Computed values

| Compound | Space group | System | Theory | Lowest phonon frequency at 4% biaxial strain (small-supercell wavevectors, translational modes excluded, negative if imaginary) [THz] |
|---|---|---|---|---|
| CoSi2 (cobalt disilicide) | Fm-3m, cubic | cubic fluorite phase, isotropic in-plane tensile strain in (111), stress-free along the normal | DFT (r2SCAN) | 2.17 |